[r2SCAN] BaFMnP (P4/nmm), (1 0 0) facet, 3.9 Å slab: nearest-neighbor distance averaged over all atoms = 2.439 angstrom, film thickness measured between the outermost atomic centers = 2.211 angstrom, min. internuclear distance = 2.344 angstrom
[OFR2] Al₆Sr₅ (P6̄m2): mean density of states in a window of roughly ±0.4 eV centred on EF = 0.583 states/eV per atom
[r2SCAN] As₅GaIn₄ (I4̄), (1 0 0) facet, 4.7 Å slab: surface formation energy = 0.99 J/m²
[BEEF-vdW] BaCaCdPAs (Cmc21), (010) surface, 8.6 Å film (remark: doubtful: it includes the strain energy of another functional's geometry): surface formation energy = 0.72 J/m²